Calculated properties

| Formula | Symmetry | Case | Functional | Result |
|---|---|---|---|---|
| ZrHf7Si8 | Pmmm | at 4 GPa | r²SCAN | atomic volume 16.9 Å³/atom |
| RuPtAgAl | P42/mmc | - | GGA-PBEsol | ρ 12.23 g/cm³; mean distance to the closest neighbouring atom 2.684 angstrom |